When InB3N2P2 in P3m1, No. 156 is calculated with PBE+D3(BJ), the mass density is 3.896 g/cc, the mean nearest-neighbour (NN) spacing is 1.872 angstrom, the lattice parameter a is 2.621 angstrom, the length of lattice vector c is 17.00 angstrom and the first-shell ⟨d⟩ at the In site is 2.345 angstrom.